Simulation summary

Compound  Symmetry  System  Method  Remark  Result  measured
Pb₂ZnF₆  #139  at 5 GPa  r²SCAN+rVV10  -  hole eff. mass (directional harmonic avg.) 1.155 m0  -
MoNbTi₂O₈  #12  -  SevenNet-l3i5 (machine-learned potential)  -  cell volume per atom 11.6 Å3/atom  -
Mo4SSe6Te  Pm  +1.5% uniaxial strain along [010]  SevenNet-l3i5+D3(BJ) (machine-learned potential)  -  cell volume per atom 20.3 Å3/atom  -
orthorhombic lanthanum dititanate  #36  -2.25% biaxial strain in the (001) plane  PBE  -  a 3.815 angstrom; lattice parameter b 25.25 angstrom; unit-cell parameter c 5.874 angstrom; density 5.699 g/cc; mean nearest-neighbor separation 1.965 angstrom; shortest La nearest-neighbour distance 2.376 angstrom  unstrained La2Ti2O7 (monoclinic layered perovskite, P21): density = 5.78 g/cm³ (theoretical density from unit cell)
MoVN₂  #25  -  r²SCAN  -  density 7.774 g/cc; mean nearest-neighbor separation 2.107 angstrom; a 2.737 angstrom; lattice parameter b 2.812 angstrom; unit-cell parameter c 4.854 angstrom; Mo-site bond length averaged over the 6 nearest neighbours 2.144 angstrom  -
ordered Ba₀.₅Sr₀.₅TiO₃  #225  at 20 GPa  LDA  doubtful  hole eff. mass (directional harmonic avg.) 1.035 m0  -
ordered PbZr₀.₅Ti₀.₅O₃  #123  -  WC  without LO-TO splitting  top zone-centre optical mode 749 cm-1  -
GeSb₂S₄  #160  +0.5% uniaxial strain along [0001]  rVV10  -  calculated smallest valence-to-conduction band gap at the same k-point 0.235 eV  -
PHF2  P212121  -1% biaxial strain in the (001) plane  r²SCAN+D3(BJ)  -  hole eff. mass (directional harmonic avg.) 1.089 m0; strain energy per atom 0.746 meV per atom; ⟨σ∥⟩ (tension positive) -0.349 GPa  -
HfSnS₄  #164  -  r²SCAN+D3(BJ)  -  calculated bandgap energy 1.40 eV  -
CaI₂ (calcium diiodide)  #58  -0.8% uniaxial strain along [010]  r²SCAN  -  lowest zone-center optical phonon frequency (negative if imaginary) 30.29 cm-1; average electronic part of the relative permittivity 3.557; n∞ (orientational average) 1.886  unstrained CaI2 (P-3m1): refractive index = 1.8 (at 410 nm)
ordered W₀.₅Mo₀.₅N  #25  +2% uniaxial strain along [100]  r²SCAN  -  cell volume per atom 10.3 Å3/atom  -
NaK3H4  Pmmm  -  PBE  -  transverse sound velocity vt of the polycrystalline aggregate 2.784 km s⁻¹; elastic Debye temperature θD 332.6 K  -
Zn₃Al₂SnO₈  #8  -  r²SCAN  -  electron effective mass 0.30 m0  -
LiPO₃ (lithium metaphosphate)  #167  -  PBEsol  -  density 2.691 g/cc; mean nearest-neighbor separation 1.622 angstrom; a 4.960 angstrom; unit-cell parameter c 14.93 angstrom; P-site bond length averaged over the 3 nearest neighbours 1.493 angstrom  LiPO3 (monoclinic, P2/c): density = 2.461 g/cm³
In₂Al₅  #12  -0.5% biaxial strain in the (100) plane  PET-OMAD-S (machine-learned potential)  -  strain energy per atom 0.189 meV per atom; ⟨σ∥⟩ (tension positive) -0.327 GPa  -
zinc blende ZnS  -  -2% uniaxial strain along [111]  LDA  -  strain energy per atom 3.360 meV per atom  -
Pt2S2SeTe  P3m1  -  PBE  doubtful  DOS within ~0.4 eV of EF 0.621 states/eV per atom  -
HfZr₂GeO₈  #115  -  PBEsol  -  cell volume per atom 10.8 Å3/atom  -
SnCdO2  P4mm  -  PBEsol  -  DOS within ~0.4 eV of EF 0.300 states/eV per atom  -
Al₂NAs  #115  -  PBEsol  -  density 3.812 g/cc; mean nearest-neighbor separation 2.078 angstrom; a 3.487 angstrom; unit-cell parameter c 5.118 angstrom; N-site bond length averaged over the 4 nearest neighbours 1.973 angstrom  -
MoSe₂ (molybdenum(IV) selenide)  -  sheet, on the lattice of MoS2  PBEsol  without LO-TO splitting  top zone-centre optical mode 363 cm-1  -
NbAsI  #156  -  PBE+D3(BJ)  -  DOS within ~0.2 eV of EF 0.778 states/eV per atom; mean Fermi velocity ⟨vF⟩ 3.601 10⁵ m/s  -
In₂Ga₄Se₃S₃  -  sheet, +6% uniaxial strain along a shortest lattice vector, other dimensions held  PBE  doubtful  hole eff. mass (directional harmonic avg.) 3.780 m0  -